Compound; Space group; Case; Method; Remark; Result
In2PSb; P3m1; Si substituting for P, 1 in 9; rev-vdW-DF2; -; density of electronic states g(E) within roughly 0.4 eV on either side of the Fermi level 0.141 states/eV per atom
Ba₂SrCa(112̄0) surface; R3m; 4.2 Å thick film; rev-vdW-DF2; -; electron work function 2.45 eV
SrZn2AlSi; I4mm; (100) surface, 10.6 Å film; DFT-HSE06; -; density of electronic states g(E) within roughly 0.2 eV on either side of the Fermi level 0.236 states/eV per atom
Pt₈Ag₃PdGe₄; Cm; -; r2SCAN+D3(BJ); -; atomic volume 15.5 Å3/atom
Cr₈Co; I4/mmm; -; DFT-PBEsol; -; K0 273 GPa
TiW₃N₄(100) surface; Imm2; 5.7 Å thick film; HSE12s; doubtful: it includes the strain energy of another functional's geometry; surface energy per unit area 2.71 J/m^2
Li2CuSn2; I41/amd; (001) surface, 9.6 Å film; DFT-HSE06; -; density of electronic states g(E) within roughly 0.2 eV on either side of the Fermi level 0.447 states/eV per atom
IrCo(101̄0) surface; P3̄m1; 9.2 Å thick film; DFT (LDA); -; electron work function 5.14 eV
TaW₂Mo(010) surface; Imm2; 6.7 Å thick film; optB86b-vdW; -; electron work function 4.90 eV
Mg₆Rh₂Pt; P3̄m1; Pt-site Zn (ZnPt), substitution level 1/4; DFT-r2SCAN; -; ΔE_sub 2.01 eV
MgRh₃In₂(101̄0) surface; P3̄m1; 3.9 Å thick film; DFT (LDA); doubtful: it includes the strain energy of another functional's geometry; surface energy per unit area 2.16 J/m^2
Sc₃RuRh₂Ga₃; P6̄2m; neutral antisite Ga on the Rh sublattice (GaRh), 27-site supercell; DFT-r2SCAN; -; "average outward movement of the atoms coordinating the defect site 0.064 Å; maximum atomic displacement in the host lattice 0.096 Å"